{"formula": "TiHfSi2", "sg": "Pmc21", "xc": "GGA-PBE", "DOS near EF (about ±0.2 eV) [states/eV per atom]": 0.276}
{"formula": "AlRhLi2", "sg": "F-43m", "xc": "LAK", "DOS near EF (about ±0.2 eV) [states/eV per atom]": 0.320, "average vF [10⁵ m/s]": 8.181}
{"formula": "VTa2CN2", "sg": "P3m1", "xc": "GGA-PBEsol", "DOS near EF (about ±0.2 eV) [states/eV per atom]": 0.488, "intraband plasma frequency ωp (isotropic average) [eV]": 3.682, "free-carrier plasma energy in the ab plane [eV]": 4.427, "ωp ∥ c [eV]": 1.214, "ρ0λ averaged over transport directions [10⁻¹⁶ Ω m²]": 12.85, "resistivity–mean free path product in the basal plane [10⁻¹⁶ Ω m²]": 8.908}
{"formula": "FeSb2 (iron diantimonide)", "sg": "Pnnm", "xc": "vdW-DF-C09", "remark": "doubtful", "DOS near EF (about ±0.2 eV) [states/eV per atom]": 0.569}
{"formula": "W3GeSi5", "sg": "Cm", "case": "+3% shear strain between [001] and [010]", "xc": "optB88-vdW", "remark": "doubtful", "DOS near EF (about ±0.2 eV) [states/eV per atom]": 0.115}
{"formula": "Fe2CoNi", "sg": "Pmmm", "xc": "GGA-PBEsol", "DOS near EF (about ±0.2 eV) [states/eV per atom]": 1.100, "average vF [10⁵ m/s]": 2.800, "degree of spin polarisation around EF [%]": -37.72, "highest spin moment of any atom [μ_B]": 2.489}
{"formula": "AgTi2", "sg": "I4/mmm", "xc": "PBE+D2", "DOS near EF (about ±0.2 eV) [states/eV per atom]": 0.715, "average vF [10⁵ m/s]": 3.273}
{"formula": "CsCl-type ruthenium monosilicide", "sg": "Pm-3m", "case": "+1% biaxial strain in the (001) plane", "xc": "r²SCAN", "remark": "doubtful: the k-mesh, or the interpolation on it, may be too coarse", "DOS near EF (about ±0.2 eV) [states/eV per atom]": 0.126}
{"formula": "AgInTe2 (silver indium ditelluride)", "sg": "R3m", "xc": "GGA-PBE", "DOS near EF (about ±0.2 eV) [states/eV per atom]": 0.193, "average vF [10⁵ m/s]": 3.090}
{"formula": "NbSiC2", "sg": "P3m1", "case": "+2.4% biaxial strain in the (11-20) plane", "xc": "GGA-PBE", "DOS near EF (about ±0.2 eV) [states/eV per atom]": 0.275, "energy difference ΔE with respect to the unstrained lattice [meV/atom]": 17.67, "mean in-plane stress (negative in compression) [GPa]": 9.386}
{"formula": "Hg3Zn", "sg": "Pm-3m", "xc": "TPSS", "DOS near EF (about ±0.2 eV) [states/eV per atom]": 0.336, "average vF [10⁵ m/s]": 12.07}
{"formula": "MoW", "sg": "R-3m", "xc": "r²SCAN", "DOS near EF (about ±0.2 eV) [states/eV per atom]": 0.715, "average vF [10⁵ m/s]": 6.946, "E − E(Cmme) [meV/atom]": 427.7}
{"formula": "tetragonal rutile vanadium(IV) oxide", "xc": "GGA-PBE", "DOS near EF (about ±0.2 eV) [states/eV per atom]": 0.462, "degree of spin polarisation around EF [%]": 97.62, "highest spin moment of any atom [μ_B]": 1.177}
{"formula": "SnCu2Ag", "sg": "F-43m", "case": "on the lattice of AgCu2Ga", "xc": "GGA-PBE", "DOS near EF (about ±0.2 eV) [states/eV per atom]": 0.206, "average vF [10⁵ m/s]": 12.82}
{"formula": "LaLuTe6", "sg": "Amm2", "case": "-1.2% uniaxial strain along [100]", "xc": "vdW-DF-C09", "DOS near EF (about ±0.2 eV) [states/eV per atom]": 0.251}
{"formula": "ZnCuMn2", "sg": "P4/mmm", "xc": "LDA (VWN)", "remark": "not the ground state", "DOS near EF (about ±0.2 eV) [states/eV per atom]": 0.980, "average vF [10⁵ m/s]": 2.378, "degree of spin polarisation around EF [%]": -60.59, "highest spin moment of any atom [μ_B]": 3.143}
{"formula": "Pd2GaSb", "sg": "Pmn21", "case": "on the lattice of Ni2GaSb", "xc": "vdW-DF-cx", "DOS near EF (about ±0.2 eV) [states/eV per atom]": 0.214}
{"formula": "SnTiSe4", "sg": "P-3m1", "case": "+1% biaxial strain in the (0001) plane", "xc": "PBE+D3(BJ)", "DOS near EF (about ±0.2 eV) [states/eV per atom]": 0.209, "energy difference ΔE with respect to the unstrained lattice [meV/atom]": 1.454, "mean in-plane stress (negative in compression) [GPa]": 1.183}
{"formula": "alpha-titanium", "case": "at 16 GPa", "xc": "r²SCAN", "DOS near EF (about ±0.2 eV) [states/eV per atom]": 0.810, "average vF [10⁵ m/s]": 3.415}
{"formula": "L12-ordered Pd3Co", "xc": "GGA-PBEsol", "DOS near EF (about ±0.2 eV) [states/eV per atom]": 1.558, "average vF [10⁵ m/s]": 2.555, "degree of spin polarisation around EF [%]": -64.27, "Hill shear modulus [GPa]": 78.81, "E_Hill [GPa]": 209.5, "c11 [GPa]": 265.6}
{"formula": "Ru2Ga", "sg": "P63/mmc", "case": "on the lattice of Ni2Ga", "xc": "GGA-PBEsol", "DOS near EF (about ±0.2 eV) [states/eV per atom]": 1.178}
{"formula": "ZrNbN2", "sg": "P-6m2", "case": "on the lattice of TiNbN2", "xc": "GGA-PBE", "DOS near EF (about ±0.2 eV) [states/eV per atom]": 0.335, "average vF [10⁵ m/s]": 4.861}
{"formula": "RePBr", "sg": "P-6m2", "xc": "PBE+rVV10L", "DOS near EF (about ±0.2 eV) [states/eV per atom]": 0.911}
{"formula": "TaWSe2Te2", "sg": "P-6m2", "case": "+0.8% uniaxial strain along [1-100]", "xc": "optB86b-vdW", "DOS near EF (about ±0.2 eV) [states/eV per atom]": 0.556, "energy difference ΔE with respect to the unstrained lattice [meV/atom]": 0.654, "uniaxial stress (tension positive) [GPa]": 1.064}